crystal & space group & system & theory & result \\
\hline
Tl8B2Se6BrCl & Amm2 & - & DFT-r2SCAN & total magnetic moment per atom 0.00 Bohr magnetons per atom \\
TlPaO4 & P4/nbm & - & DFT-r2SCAN & volume 13.3 Å3/atom \\
KNaAl2Se4 & I422 & - & r2SCAN+rVV10 & total magnetic moment per atom 0.00 Bohr magnetons per atom \\
CsZnScSe3 & Cmcm & - & DFT-r2SCAN & E_f -1.55 eV atom⁻¹ \\
SrAl3Si & P4/mmm & - & PBEsol with the coupling to phonons & Sommerfeld coefficient 8.33 mJ/(mol K²) \\
RaTiO3 & P63/mmc & - & HSE06, of the electrons alone, at long wavelengths & optical birefringence 0.301; n 2.012 \\
Sn3Sb2Te3 & P4/mmm & wavelength: 633, thickness: 10 & DFT-PBE & smallest principal plasma frequency ħω_p 1.50 eV; reflectance at 633 nm 77 %; plasmonic figure of merit −ε′/ε″ at 633 nm 0.88; L* colour parameter 91; CIELAB a* 0.00; yellowness (b*) -2 \\
HfCuSiAs & P4/nmm & - & r2SCAN+rVV10 & signed spin polarisation of the current (majority +, minority −) 0.0 %; root-mean-square band velocity at E_F 7.33 10⁵ m/s; minimum plasma frequency over all directions 2.01 eV; ρλ product 29.6 10⁻¹⁶ Ω m²; ρ_0λ along the optimal transport axis 23.0 10⁻¹⁶ Ω m²; ρ_0λ along the worst transport axis 69.6 10⁻¹⁶ Ω m² \\
CdP4 & P2_1/c & temperature: 300 & Boltzmann equation in PET-MAD, on a structure that the potential relaxed and DFT didn't & directionally averaged lattice contribution to the thermal conductivity at 300 K (MLFF + BTE) 1.09 W/m·K; largest eigenvalue of the κ_l tensor at 300 K (MLIP + BTE) 1.34 W/m·K; lattice thermal conductivity along the least conductive direction at 300 K (BTE, machine-learned potential) 0.75 W/m·K; MLIP-based Boltzmann-transport lattice thermal conductivity anisotropy (highest/lowest direction) at 300 K 1.77; average isotopically pure lattice thermal conductivity at 300 K (BTE, machine-learning potential) 1.10 W/m·K; average phonon linewidth-to-frequency ratio at 300 K from the Boltzmann transport equation with a machine-learned interatomic potential 3.9 % \\
Mo3B2 & Cmmm & - & DFT (LDA) & reflectivity at 58.4 nm (TDDFT) 38.6 %; reflectivity at 30.4 nm (TDDFT) 3.43 %; absorption length at 58.4 nm (TDDFT) 5.9 nm; absorption length at 30.4 nm (TDDFT) 6.8 nm \\
Sb2TeS2 & P2_1/c & - & r2SCAN+rVV10 & E_f -0.23 eV atom⁻¹ \\
LaBiO2Te & P4/nmm & - & r2SCAN+rVV10 & volume 21.0 Å3/atom \\